Simulation summary

[HSE06] hexagonal CaAuAs [P63/mmc]: computed band gap = 0.0 eV
[GW (G₀W₀@r2SCAN)] monoclinic LiHS [C2], start: r²SCAN: computed band gap = 6.6 eV
[HSE06] tetragonal K2PdI6 [I4/mmm]: computed band gap = 0.6 eV
[HSE06] orthorhombic BaCu2As4 [Fddd]: computed band gap = 0.0 eV
[r2SCAN] trigonal LiTl2O2F3 [P-3m1]: computed band gap = 0.7 eV
[HSE06] tetragonal YBiO2Cl2 [P4mm]: computed band gap = 3.9 eV
[r2SCAN] RaYCuSe3 [Cmcm]: computed band gap = 1.3 eV
[r2SCANh] cotunnite-type CaH2: computed band gap = 4.2 eV
[r2SCAN] hexagonal LiPdPb [P63/mmc]: computed band gap = 0.0 eV
[HSE06] tetragonal K5Na3O4 [P-42m]: computed band gap = 3.2 eV
[PBE0] tetragonal TlAlF6 [P4122]: computed band gap = 5.8 eV
[PBE0] NaAuTl [Cmcm]: computed band gap = 0.0 eV
[r2SCAN+U] NiCoO4 [P2/m]: computed band gap = 1.5 eV
[DD-r2SCANH] Sc2S3 [Fddd]: computed band gap = 2.2 eV [experimental value: band gap = 2.8 eV]
[HSE06] Li2ZrBr4Cl2 [C2/c]: computed band gap = 4.0 eV
[HSE06] tetragonal Ba2CuTa3O10 [P4/mmm]: computed band gap = 1.3 eV